DFT results

Task: estimate the HSE result for the (001) cubic WSTe surface (space group F-43m) (5.1 Å thick layer) (remark: doubtful: it includes the strain energy of another functional's geometry).
Answer: surface energy 0.4 J m-2

Q: What does r²SCAN give for the (11-20) trigonal CdPb2Se2Te surface (space group P-3m1) (8.6 Å thick layer)?
A: The surface energy is 0.2 J m-2.

Task: estimate the r²SCAN result for the (10-10) surface of SrSn2Se3 (space group P-3m1) (3.7 Å film) (remark: doubtful: it includes the strain energy of another functional's geometry).
Answer: surface energy 0.4 J m-2

Q: What does r²SCAN give for the (10-10) trigonal Cu4AgNi surface (space group P-3m1) (9.0 Å thick layer)?
A: The surface energy is 1.4 J m-2.